Simulation summary

[PBEsol on HSE06 geometries] a-HfO₂-coated a-InGa₃Zn₂O₈, model's 4 Zn atoms bonded to five O in the amorphous InGa3Zn2O8 in a stack (remark: atoms' shifts narrowly missed their lab check; one small model of the interface): average initial-state binding-energy shift ΔEB of the Zn 2p level from its mean in the interior of the amorphous InGa₃Zn₂O₈ = -0.17 eV, lowest value of the initial-state Zn 2p core-level shift (CLS) with the mean line inside the a-InGa₃Zn₂O₈ layer taken as zero = -0.36 eV, maximum initial-state Zn 2p binding energy minus the corresponding average inside the amorphous InGa₃Zn₂O₈ = 0.14 eV